First-principles data

DFT (r2SCAN) gives CeO8Zr3 [Pm-3m] (remark: doubtful: the cell and its end members may not have kept one structure) a mixing energy relative to CeO2 and ZrO2 in the Fm-3m structure of 36.67 meV atom⁻¹.